Computed values

r2SCAN+rVV10 predicts that the neutral point defect Nᵢ in tetragonal Nb₈Pd (I4/mmm, No. 139) (27-atom simulation cell) has a N(E) within ~0.4 eV of E_F of 0.808 states/eV per atom. r2SCAN+SOC gives the point defect Ag_Au in tetragonal BaAuZn₂Ge (I4mm, No. 107) (1/5 substitution) a substitution energy of 0.9 eV. r2SCAN+rVV10 gives Se substituting for Te (site 3 of 4) in GeBi4Te7 (P-3m1) (1 in 21) a substitution energy of -0.2 eV. LDA predicts that cubic HfZr₃Co₄Ni₄Zn₄ (P4̄3m, No. 215) (remark: doubtful: it includes the strain energy of another functional's geometry) has a formation energy per atom of -0.4 eV/atom.